Task: estimate the GGA-PBEsol result for Cs3InP2 (Ibam) (remark: without LO-TO splitting).
Answer: top zone-centre optical mode 263 cm-1

Task: estimate the GGA-PBEsol result for BeZn<sub>3</sub>Se<sub>4</sub> (P3m1) (remark: without LO-TO splitting).
Answer: top zone-centre optical mode 512 cm-1